Computed values

CuAlSSe (010) (No. 9), 15.3 Å film / HISS / ionization potential (IP): 6.6 eV
RuCo2Ag (11-20) (No. 156), 5.3 Å film / LDA / magnetic moment: 0.9 Bohr magnetons per atom